Simulation summary

Q: What does DFT-PBEsol give for Rh2CuGa in Fm-3m?
A: The density of states within about 0.2 eV of the Fermi level is 0.997 states/eV per atom, the mean Fermi velocity is 3.446 10⁵ m/s, the Drude plasma energy (mean over directions) is 5.928 eV and the resistivity times mean free path, ρλ (mean over directions) is 7.132 10⁻¹⁶ Ω m².

Q: What does DD-RSH-CAM give for YIn$_3$O$_6$ in R3, rhombohedral?
A: The calculated band gap is 4.68 eV.

Task: estimate the DFT-HSE06 result for BaNiZn in P6$_3$/mmc, hexagonal.
Answer: calculated band gap 0.00 eV

Q: What does DFT-HSE06 give for Ca$_2$Ag$_3$La in P4/mmm, tetragonal?
A: The calculated band gap is 0.00 eV.